Calculated properties

HfSeS/PdS2 vdW heterojunction by r²SCAN+rVV10 with HSE06 band edges (remark: this method failed a lab check: barrier for holes) → hole barrier from the lower sheet into the upper -0.093 eV
PtSTe/HfSe2 vdW heterojunction by r²SCAN+rVV10 with HSE06 band edges (remark: this method failed a lab check: barrier for holes) → hole barrier from the lower sheet into the upper -0.778 eV
Sb2Te2Se/In2Se3-tet vdW heterojunction by r²SCAN+rVV10 with HSE06 band edges (remark: this method failed a lab check: barrier for holes) → hole barrier from the lower sheet into the upper -0.196 eV
HfSe3 on HfSe2 by r²SCAN+rVV10 with HSE06 band edges (remark: this method failed a lab check: barrier for holes) → hole barrier from the lower sheet into the upper -0.194 eV